Computed values

triclinic C14H12N2O5 in P-1 was studied in r2SCAN+rVV10, where its electron effective mass along a direction 11° from [110] equals 13 mₑ, its electron effective mass along a direction 23° from [1−10] equals 22 mₑ and its conduction-band effective mass at 10° from the normal to the (001) plane equals 34 mₑ.